formula	system	method	remark	binding energy of the W 4f7/2 photoemission line (zero at the Fermi level, calibrated using one measured line) [eV]	W 4f7/2 CLS relative to the substrate component [eV]	W 4f7/2 CLS in the initial-state approximation, relative to the substrate peak [eV]	W 4f7/2 final-state shift vs. the substrate line [eV]
pristine W(110)	surface W atom (bonded to 10 W, and to As of the adsorbate; 0.1 Å above the adsorbate-free surface's top heavy atom) beside intact adsorbed AsH3, coverage 0.88 per nm²	r2SCAN ΔSCF on r2SCAN+rVV10 geometries	its lab check passed, but had no case like this; at best metastable, as a reacted form is lower	31.05	-0.34	-0.21	-0.13